{"compound": "ZrO2", "space_group": "Ccce, #68", "system": "niobium substituting for zirconium, (110)-oriented, in-plane biaxial strain of +1.5%, 1 of 8 sites doped", "method": "PBE", "remark": "doubtful", "maximum local spin moment [Bohr magnetons]": 0.459}